Simulation summary

| formula | system | functional | remark | result |
|---|---|---|---|---|
| AlI₃* on Al/Ir-terminated IrAl(110) precovered with 3.9 Al*/nm² | simulation cell of 1.02 nm² in the surface plane | optB88-vdW//rev-vdW-DF2 | the same calculation in rev-vdW-DF2 missed its lab check on clean surfaces; it may split as it lands | adsorption energy (negative if bound) -2.52 eV; change in adsorption energy from the clean surface (positive if weaker) 0.67 eV |
| SiMe3(NMe2) adsorbed on fluorinated wurtzite ZnO(0001), with 5.6 bridging F per nm² | coverage 0.92 per nm², intact | ωB97M-V//r2SCAN+rVV10 | not checked against measurements; the slab has an unscreened polarization field; a bond of the surface opens | adsorption energy (negative if bound) -1.47 eV |
| MeOH adsorbate on a clean ZrN(100) surface | 0.73 intact molecules per nm² | r2SCAN+rVV10 | this method missed its lab check; the program warned about an electronic state | adsorption energy (negative if bound) -0.93 eV |
| Zr(NEtMe)4 adsorbed on bare TiN(111), ending in Ti | 0.68 intact molecules per nm² | vdW-DF2 | the same calculation in r2SCAN+rVV10 missed its lab check; at best metastable, as a reacted form is lower in r2SCAN+rVV10 | adsorption energy (negative if bound) -2.08 eV |
| (CH₃)₂NNH₂ adsorbed on the Ru(0001) surface precovered with 9.8 × 10^14 O atoms/cm² | simulation cell of 1.02 nm² in the surface plane | RPBE//rev-vdW-DF2 | the same calculation in rev-vdW-DF2 missed its lab check on clean surfaces | adsorption energy (negative if bound) -0.46 eV; change in adsorption energy from the clean surface (positive if weaker) 0.03 eV |
| tantalum(V) dimethylamide adsorbed on the bare (111) surface of Pd | 0.95 intact molecules per nm² | r2SCAN+rVV10 | this method missed its lab check; partly dissociated, with a bond stretched by over 18% | adsorption energy (negative if bound) -2.01 eV |
| Si₃H₈ on Si-terminated TaSi₂(101̄2) with 3.9 preadsorbed N(CH₃)₂ per nm² | simulation cell of 1.53 nm² in the surface plane | optB88-vdW//rev-vdW-DF2 | the same calculation in rev-vdW-DF2 missed its lab check on clean surfaces; an adsorbed state may be short-lived; it may split as it lands | adsorption energy (negative if bound) -0.61 eV |
| C₂H₂ adsorbed on Al/Cu-terminated θ-CuAl₂(101) | - | optB88-vdW//rev-vdW-DF2 | the same calculation in rev-vdW-DF2 missed its lab check | adsorption energy (negative if bound) -2.02 eV; formation energy (against CH4(g) and H2(g)) 2.41 eV |
| SiH2(NHtBu)2 adsorbed on chlorinated rutile TiO2(110), with 2.6 terminal Cl and 2.6 bridging Cl per nm² | 0.44 intact molecules per nm² | RPBE-D3//r2SCAN+rVV10 | not checked against measurements; depends on the slab's thickness; at best metastable, as a reacted form is lower in r2SCAN+rVV10; a bond of the surface opens | adsorption energy (negative if bound) -1.27 eV |
| EtSH adsorbed on fluorinated MgO(111), with 13.1 bridging F per nm² | coverage 1.09 per nm², intact | HSE06-D3//r2SCAN+rVV10 | not checked against measurements | adsorption energy (negative if bound) -0.38 eV |
| NbF5 adsorbed on Si-terminated NbSi2(10-12) precovered with 7.8 Cl per nm² | 1.53 nm² cell | optB88-vdW//rev-vdW-DF2 | the same calculation in rev-vdW-DF2 missed its lab check on clean surfaces; the surface itself rearranges; the layer rearranges into a lower form than its reference; the layer has a lower arrangement that the search missed | adsorption energy (negative if bound) -0.64 eV |
| Mo((CH3)3CN)2(N(CH3)2)2 adsorbed on Mo(321) precovered with 5.4 CH3 per nm² | simulation cell of 1.67 nm² in the surface plane | rev-vdW-DF2 | this method missed its lab check on clean surfaces; the layer rearranges into a higher form than its reference, and a lower one may exist; an adsorbed state may be short-lived; the search may have missed a lower arrangement of the layer | adsorption energy (negative if bound) -1.71 eV; change in adsorption energy from the clean surface (positive if weaker) 2.90 eV |